First-principles data

According to r2SCAN, orthorhombic AlB2PAs2 [Imm2] ([010] axis strained uniaxially by +1.2%) has a d_max from Al to its first coordination shell of 2.444 Å and a mean lateral strain ε_lat of -0.223 %.
According to r2SCAN, InAl3N4 [Amm2] (-2.4% uniaxial strain along [100]) has a d_max from Al to its first coordination shell of 1.978 Å and a mean lateral strain ε_lat of 0.585 %.